{"formula": "hexagonal TaSnSe2", "sg": "P-6m2, no. 187", "case": "under uniaxial strain of -2.25% in the [1-100] direction", "xc": "MACE-MPA-0 (machine-learned potential)", "min. optical phonon freq. at Γ (imag. as negative) [cm⁻¹]": 25.90}
{"formula": "tetragonal Cs2SrF4", "sg": "I4/mmm, no. 139", "case": "external pressure of 2 GPa", "xc": "DFT-HSE06", "calculated minimum vertical band gap [eV]": 7.873}
{"formula": "B3AlP3As", "sg": "Amm2", "case": "at 4.5 GPa", "xc": "DFT-r2SCAN", "remark": "without LO-TO splitting", "highest-frequency Γ mode without LO–TO splitting [cm⁻¹]": 727}
{"formula": "4H-carborundum", "xc": "Tersoff (force field)", "min. optical phonon freq. at Γ (imag. as negative) [cm⁻¹]": 215.6}
{"formula": "SrMgZn2F8", "sg": "Cmmm", "xc": "GLLB-SC", "m_e* [m0]": 0.63}
{"formula": "tetragonal MgGa2Te4", "sg": "I-4, no. 82", "xc": "SevenNet-0 (machine-learned potential)", "G_Hill [GPa]": 10.22, "isotropic Young's modulus in the Voigt–Reuss–Hill (VRH) scheme [GPa]": 26.53, "single-crystal elastic constant C11 [GPa]": 28.31, "single-crystal elastic constant C12 [GPa]": 16.73, "single-crystal elastic constant C13 [GPa]": 18.56, "single-crystal elastic constant C33 [GPa]": 33.68}
{"formula": "tetragonal Cs2SrMnI2Br4", "sg": "I4/mmm, no. 139", "xc": "MACE-MPA-0 (machine-learned potential)", "remark": "without LO-TO splitting", "highest-frequency Γ mode without LO–TO splitting [cm⁻¹]": 159}
{"formula": "monoclinic B4N2AsP", "sg": "Pm, no. 6", "case": "external pressure of 3 GPa", "xc": "SevenNet-0 (machine-learned potential)", "remark": "doubtful: it relaxed to a cell whose proportions differ from the given one's by over 8%; without LO-TO splitting", "highest-frequency Γ mode without LO–TO splitting [cm⁻¹]": 1090}
{"formula": "tetragonal NOBrF4", "sg": "I4cm, no. 108", "case": "external pressure of 3 GPa", "xc": "rVV10", "remark": "without LO-TO splitting", "highest-frequency Γ mode without LO–TO splitting [cm⁻¹]": 2161}
{"formula": "orthorhombic LaAuZn2Si", "sg": "Imm2, no. 44", "xc": "DFT-r2SCAN", "D_calc [g/cc]": 8.490, "avg. NN distance r_NN [Å]": 2.644, "cell length a [Å]": 4.268, "cell parameter along the b axis [Å]": 4.300, "unit-cell edge length c [Å]": 10.54, "mean bond length between the Si site and its 5 nearest neighbours [Å]": 2.525}
{"formula": "rhombohedral CdInPS", "sg": "R3m, no. 160", "xc": "DFT-HSE06", "calculated E_gap [eV]": 1.56}
{"formula": "tetragonal Ba4Sc4AsP3", "sg": "I4mm, no. 107", "xc": "DFT-r2SCAN", "average DOS within approximately ±0.4 eV of the Fermi level [states/eV per atom]": 0.871, "maximum phonon frequency at Γ (simulation cell) [cm⁻¹]": 313.7, "mixing energy relative to BaScAs and BaScP in the P4/nmm structure [meV atom⁻¹]": 1.194}